{"compound": "dimerized diamond(100)-(2×1) surface with a full monolayer of H, one per dimer atom", "system": "etch step (*C)2(*CH)CH + Cl2(g) → (*C)2CHCl + *CHCl (Cl2 breaking the C-C dimer bond), 1.01 nm² surface cell", "method": "r2SCAN+rVV10", "length of the new C-Cl bond in the product (shorter of two) [Å]": 1.83, "length of the new C-Cl bond in the product (longer of two) [Å]": 1.83}